Within DFT-HSE06, Si substituting for C (site 2 of 2) in Hf5C3Sn2 (C2/m) (1 in 9) is found to have a density of states within about 0.4 eV of the Fermi level of 0.234 states/eV per atom. Within DFT-r2SCAN, a neutral Cl-site vacancy (site 2 of 3) in Hg₂AsCl₂ (C2/m) (40-atom cell) (remark: doubtful: a label or description may not fit the structure that was computed) is found to have a mean outward shift of the defect site's first shell of neighbours of 0.282 Å.